formula  space group  functional  result
C14H15NO  Pc  r²SCAN+rVV10  nearest-neighbour bond length d(H–O) 1.01 Å; nearest-neighbour bond length d(H–N) 1.02 Å; nearest-neighbour bond length d(C–H) 1.08 Å; nearest-neighbour bond length d(C–O) 1.37 Å; nearest-neighbour C–C distance 1.39 Å
Rb8H3Cl4F  R-3m  r²SCAN+rVV10  nearest-neighbour bond length d(Rb–F) 2.93 Å; nearest-neighbour bond length d(Rb–H) 3.00 Å; nearest-neighbour bond length d(Rb–Cl) 3.21 Å
La3IrGa  C2/m  r²SCAN  nearest-neighbour bond length d(La–Ir) 2.84 Å; nearest-neighbour Ga–Ga distance 2.93 Å
Li2BeCl4  I-42m  r²SCAN  nearest-neighbour bond length d(Be–Cl) 2.03 Å; nearest-neighbour bond length d(Li–Cl) 2.38 Å
Ti2MoRu  P4/mmm  r²SCAN  nearest-neighbour bond length d(Ti–Ru) 2.67 Å; nearest-neighbour bond length d(Ti–Mo) 2.72 Å
AuV3O9  C2/c  r²SCAN  nearest-neighbour bond length d(V–O) 1.59 Å; nearest-neighbour bond length d(Au–O) 1.96 Å
SrNi3Si2  P63/mmc  r²SCAN  nearest-neighbour bond length d(Ni–Si) 2.27 Å; nearest-neighbour Ni–Ni distance 2.52 Å; nearest-neighbour bond length d(Sr–Si) 3.25 Å
Ti4CoNi3  Pmma  r²SCAN  nearest-neighbour bond length d(Ti–Ni) 2.52 Å; nearest-neighbour bond length d(Ti–Co) 2.58 Å
ScZr2Al  Cmcm  r²SCAN  nearest-neighbour Zr–Zr distance 2.98 Å; nearest-neighbour bond length d(Sc–Zr) 3.01 Å; nearest-neighbour bond length d(Zr–Al) 3.06 Å
Sc3AlC3  Pmma  r²SCAN  nearest-neighbour C–C distance 1.32 Å; nearest-neighbour bond length d(Al–C) 2.00 Å; nearest-neighbour bond length d(Sc–C) 2.17 Å
Zr2Ru5InSi2  P4/mbm  r²SCAN  nearest-neighbour bond length d(Ru–Si) 2.33 Å; nearest-neighbour bond length d(Ru–In) 2.74 Å; nearest-neighbour bond length d(Zr–Si) 2.77 Å
U2N3  P-3m1  r²SCAN  nearest-neighbour bond length d(U–N) 2.24 Å
GeClF  P1  r²SCAN+rVV10  nearest-neighbour bond length d(Ge–F) 1.83 Å; nearest-neighbour bond length d(Ge–Cl) 2.27 Å
YMg2Cu9  P63/mmc  r²SCAN  nearest-neighbour Cu–Cu distance 2.45 Å; nearest-neighbour bond length d(Mg–Cu) 2.87 Å; nearest-neighbour bond length d(Y–Cu) 2.87 Å
V11Sb9O40  P-1  r²SCAN+U  nearest-neighbour bond length d(V–O) 1.74 Å; nearest-neighbour bond length d(Sb–O) 1.95 Å
Nb2WB2  P4/mbm  r²SCAN  nearest-neighbour B–B distance 1.90 Å; nearest-neighbour bond length d(Nb–B) 2.44 Å; nearest-neighbour bond length d(W–B) 2.48 Å
LaTiP2  R-3m  r²SCAN  nearest-neighbour bond length d(Ti–P) 2.58 Å; nearest-neighbour bond length d(La–P) 2.93 Å
Au(SeH)Se  C2/m  r²SCAN+rVV10  nearest-neighbour bond length d(H–Se) 1.52 Å; nearest-neighbour bond length d(Au–Se) 2.47 Å
La2CuAl  Imm2  r²SCAN  nearest-neighbour bond length d(Cu–Al) 2.47 Å; nearest-neighbour bond length d(La–Cu) 3.18 Å; nearest-neighbour bond length d(La–Al) 3.27 Å
LiZnInCl6  P-31c  r²SCAN  nearest-neighbour bond length d(Zn–Cl) 2.46 Å; nearest-neighbour bond length d(In–Cl) 2.53 Å; nearest-neighbour bond length d(Li–Cl) 2.66 Å
Sr3Pd7Al2  R-3m  r²SCAN  nearest-neighbour bond length d(Pd–Al) 2.49 Å; nearest-neighbour Pd–Pd distance 2.81 Å; nearest-neighbour bond length d(Sr–Al) 3.28 Å; nearest-neighbour bond length d(Sr–Pd) 3.28 Å
MgHgUI6  P312  r²SCAN+rVV10  nearest-neighbour bond length d(Mg–I) 2.93 Å; nearest-neighbour bond length d(U–I) 3.02 Å; nearest-neighbour bond length d(Hg–I) 3.64 Å
Ta2NbRu3  Pmma  r²SCAN  nearest-neighbour bond length d(Nb–Ru) 2.63 Å; nearest-neighbour bond length d(Ta–Ru) 2.70 Å
C10H8O6Pb  C2/c  r²SCAN+rVV10  nearest-neighbour bond length d(H–O) 1.00 Å; nearest-neighbour bond length d(H–C) 1.08 Å; nearest-neighbour bond length d(C–O) 1.25 Å; nearest-neighbour C–C distance 1.39 Å; nearest-neighbour bond length d(Pb–O) 2.34 Å
NaTcF6  R-3  r²SCAN  nearest-neighbour bond length d(Tc–F) 1.88 Å; nearest-neighbour bond length d(Na–F) 2.28 Å
La6Rh2O  P21/c  r²SCAN  nearest-neighbour bond length d(La–O) 2.53 Å; nearest-neighbour bond length d(La–Rh) 2.73 Å
La2NiFeO6  C2/m  r²SCAN+U  nearest-neighbour bond length d(Fe–O) 1.95 Å; nearest-neighbour bond length d(Ni–O) 1.99 Å; nearest-neighbour bond length d(La–O) 2.40 Å
C18H14N2O6  P-1  r²SCAN+rVV10  nearest-neighbour bond length d(C–H) 1.08 Å; nearest-neighbour bond length d(C–O) 1.21 Å; nearest-neighbour bond length d(O–N) 1.23 Å; nearest-neighbour bond length d(C–N) 1.29 Å; nearest-neighbour C–C distance 1.35 Å
CsGd2Cu3S5  Cmcm  r²SCAN  nearest-neighbour bond length d(Cu–S) 2.21 Å; nearest-neighbour bond length d(Gd–S) 2.73 Å; nearest-neighbour bond length d(Cs–S) 3.43 Å
ScCuAl5  P4/mmm  r²SCAN  nearest-neighbour bond length d(Cu–Al) 2.49 Å; nearest-neighbour Al–Al distance 2.74 Å; nearest-neighbour bond length d(Sc–Al) 2.87 Å
LaMgTl  P-62m  r²SCAN  nearest-neighbour bond length d(Mg–Tl) 3.04 Å; nearest-neighbour bond length d(La–Tl) 3.34 Å
TiTaAuC  R3m  r²SCAN  nearest-neighbour bond length d(Ti–C) 2.14 Å; nearest-neighbour bond length d(Ta–C) 2.15 Å; nearest-neighbour bond length d(Ti–Au) 2.86 Å